Calculated properties

strontium zirconium selenide (SrZrSe3) in Pnma was studied in r2SCAN's bands fitted to HSE06's (with spin-orbit coupling), where its E_CBM − E_VBM of the bands used (HSE06+SOC) equals 0.56 eV.
Within Meep, on r2SCAN, YCu6O8Cl in Fm-3m is found to have a polarization extinction ratio (PER) of the wire grid at 193 nm of 17.6 dB and a 193 nm transmittance as a wire-grid polarizer of 37 %.
ditungsten nitride (W2N) in P6_3/mmc was studied in Boltzmann equation in r2SCAN+rVV10, where its coherence fraction κ_C/(κ_P + κ_C) at 300 K from r2SCAN BTE calculations equals 0.06 % and its r2SCAN BTE mode-averaged phonon linewidth normalized by frequency at 300 K equals 0.13 %.
Within r²SCAN, TmTaB4 in P6/mmm is found to have a ratio of the two largest principal plasma energies (smaller/larger) of 1, a total solar absorptance of a smooth, flat surface of 45 %, a visible light transmission (VLT) at 200 nm film thickness of 0.00 %, a −Re(ε)/Im(ε) at a wavelength of 555 nm of 0.00, a reflectance at 555 nm of 52 % and a polarised reflectance contrast ΔR at 555 nm of 2 points.
TiNb2C2 in P-3m1 was studied in r²SCAN, where its average volume per atom equals 12.6 Å³/atom.
Sr3TaAs3O in Pnma was studied in r2SCAN+rVV10, where its net magnetic moment μ equals 0.00 Bohr magnetons per atom.
Measurements on Sn (gray, Fd-3m) find a formation enthalpy of -2.1 kJ/mol, or -0.0218 eV/atom (298 K, relative to white Sn). white tin (tin) was studied in r2SCAN+rVV10, where its formation energy per atom equals 0.07 eV/atom.
Within AMSET without the carriers' screening of phonons (r2SCAN's bands fitted to HSE06's, with spin-orbit coupling), Li5BiS4 in Immm is found to have a relative contribution of polar optical phonons to electron scattering in the pure crystal at 900 K of 95 %, an n-type power factor anisotropy at 900 K (AMSET, best-axis peak over worst-axis value at the same doping) of 14.9, an AMSET-calculated best-axis power factor (PF) at 900 K, maximized over electron concentration of 8.1 μW/(cm K²), an electrical conductivity at an electron concentration of 10¹⁹ cm⁻³ and 900 K (AMSET) of 3 S/cm and an electron mobility at n = 10¹⁹ cm⁻³ and 900 K (AMSET) of 2 cm² V⁻¹ s⁻¹.
Within r²SCAN, Ta3NbW in C2/m is found to have a formation energy per atom of -0.04 eV/atom.
strontium sulfoapatite (Sr10(PO4)6S) was studied in r²SCAN, where its incompressibility equals 78 GPa.
Within r²SCAN, MnMo2S4 in C2/m is found to have an incompressibility of 88 GPa.
Sr2PdGa3 in P6/mmm was studied in r²SCAN, where its average volume per atom equals 25.5 Å³/atom.
Within r2SCAN+U, a (001)-oriented surface of Mg3VO4 in I4/mmm is found to have an E_surf of 1.18 J/m2.
Within ensemble Monte Carlo (on r2SCAN's valleys corrected by HSE06, with an input set by hand), MgCd2Te3 in Cc (bands: hse06, direction: fastest, kelvin: 300, field: 100, length: 50, height: 0.42) (remark: with an input chosen by hand) is found to have an average electron velocity over the first 50 nm at 100 kV/cm of 2.84 10⁷ cm/s and a Monte Carlo electron mobility along the field of 780 cm² V⁻¹ s⁻¹.
Ge8Te7Se in R3m was studied in r2SCAN+rVV10, where its density equals 6.02 g/cm3, its energy relative to competing phases equals 37 meV/atom and its cohesive energy per atom equals 3.35 eV/atom.
Within r2SCAN+U, AlCrW2O8 in P2/c is found to have a mean free path at which the normalized cumulative κ_ph reaches 0.5 at 300 K in r²SCAN+U BTE calculations of 60.8 nm and a four-phonon contribution to the total scattering rate of heat-carrying phonons at 300 K (BTE, r2SCAN+U) of 3.2 %.